Simulation summary

Q: What does r²SCAN with HSE06's shift give for amorphous Sn41Zn21W20Al18 oxide (remark: a learned potential made the glass)?
A: The computed E_Tauc is 3.79 eV and the RI at 633 nm is 1.983.

Task: estimate the r²SCAN+rVV10 result for melt-quenched amorphous CH (atomic ratio C:H = 57:43, 1.825 g/cm3) (remark: a learned potential made the glass).
Answer: elastic modulus 126 GPa, mean coordination 3.38, mean bond distance 1.475 Å, formation energy per atom (E_form) 0.146 eV/atom and P 7.3 GPa